crystal  symmetry  case  method  remark  result
orthorhombic ordered Mg$_{0.75}$Hg$_{0.25}$S  Pmn2$_{1}$, #31  conduction-band electrons  r2SCAN + spin-orbit coupling  -  S (300 K, doping 1e+18 cm⁻³) -340 μV/K; S (300 K, doping 1e+19 cm⁻³) -158 μV/K; S (300 K, doping 1e+20 cm⁻³) -45 μV/K
hexagonal Ca$_{6}$Sn$_{2}$Ge  P-62m, #189  temperature: 300 K  r2SCAN  -  a-axis κ$_{ph}$ within one 100 nm crystallite 1.0 W m⁻¹ K⁻¹; κ$_{L}$ ∥ b (within one 100 nm grain) 1.0 W m⁻¹ K⁻¹; single-grain lattice thermal conductivity κ$_{l}$ (c axis, 100 nm grain) 1.2 W m⁻¹ K⁻¹
tetragonal Zr$_{2}$RuPtSb$_{2}$  I-42d, #122  -  r2SCAN  signs depend on the cell's orientation  piezoelectric tensor component e$_{14}$ 0.32 C/m2; piezoelectric tensor component e$_{36}$ 0.46 C/m2
anti-CdCl2-type cesium oxide  -  -  r2SCAN and r2SCAN+rVV10  -  static dielectric constant ε$_{0}$ 10.8